When H atom transfer from adsorbed CHC to the Si-terminated (112) surface of tetragonal MoSi2, leaving C2* is calculated with RPBE//rev-vdW-DF2 (remark: not checked against measurements), the ΔE_rxn (species adsorbed separately) is 1.02 eV.
When an isolated pair of neutral Ne and Zr atoms (lowest electronic state found, relative to the separate atoms) is calculated with scalar-relativistic CCSD(T) (remark: not checked against measurements), the pair interaction energy at an interatomic distance of 0.3 Å is 3128.8 eV, the pair interaction energy at an interatomic distance of 0.35 Å is 2130.9 eV, the pair interaction energy at an interatomic distance of 0.4 Å is 1510.6 eV, the pair interaction energy at an interatomic distance of 0.45 Å is 1108.0 eV, the pair interaction energy at an interatomic distance of 0.5 Å is 831.2 eV and the pair interaction energy at an interatomic distance of 0.6 Å is 472.9 eV.
When HfO2:In (Pca2₁, 18.8% cation-site substitution, 4.69% of O sites vacant for charge balance) (stress-free, one quasi-random Hf26In6O61 cell, uniform polarization reversal with oxygen crossing the cation planes, through Pbcm) is calculated with HSE06 on r²SCAN+rVV10 geometries (remark: not checked against measurements), the ferroelectric switching energy barrier is 203.3 meV per formula unit.
When the recoil ejection of Cl from the surface of initially bare TiN(100), then modified (N replaced by 3 Cl: 1.4 per nm²) (kick along the outward normal to the Cl atom, which has 1 Cl-Ti bond to the surface and is outermost, 0.71 nm² cell at 0 K) is calculated with r²SCAN molecular dynamics (remark: not checked against measurements; the fragment may still share charge with the slab where its flight was stopped), the recoil ejection threshold is 4.17 eV and the threshold recoil energy as a multiple of the removal energy without relaxation is 0.97.
We ran PBEsol on Sn_6/α-cristobalite SiO2(101) with 4.9 single Si–OH groups per nm² (lowest form found, unreacted with the surface) (remark: the same calculation in r2SCAN+rVV10 missed its lab check) and found that its Eb/n relative to isolated adatoms (positive = attractive) is 2.22 eV, its detachment energy of one atom to an isolated adatom is 3.12 eV, its dissociation energy into adsorbed 4-atom and 2-atom clusters is 3.88 eV and its dissociation energy into adsorbed 3-atom and 3-atom clusters is 4.79 eV.
We ran detailed balance with unit sticking on optB88-vdW//rev-vdW-DF2 on CH3CCH/PtSi(011), Si-terminated, axes b < a < c (remark: the same calculation in rev-vdW-DF2 missed its lab check on binding energies) and found that its log10 k_des (s⁻¹) at 200 °C is -5.5, its log10 k_des (s⁻¹) at 300 °C is -1.6 and its log10 k_des (s⁻¹) at 400 °C is 1.2.
We ran r²SCAN+rVV10//rev-vdW-DF2 on the reaction 2 RuCp2(g) + 3 SiHCl3(g) + 13 H2(g) → Ru2Si3(s) + 10 C2H4(g) + 9 HCl(g) (remark: this method missed its lab check, putting depositions too far uphill) and found that its reaction energy from total electronic energies is 3.37 eV, its reaction free energy at 200 °C with each gas at 1 bar is 2.22 eV, its reaction free energy at 300 °C with each gas at 1 bar is 1.70 eV and its reaction free energy at 400 °C with each gas at 1 bar is 1.22 eV.
We ran r²SCAN + defect scattering theory on substitutional F (F_Ni) in the off-centre configuration in nickel disilicide (NiSi2) (Fm-3m) (remark: not checked against measurements; the real crystal may never be dilute in its defects) and found that its Δρ0/c in the dilute limit is 34.1 μΩ cm per at.%.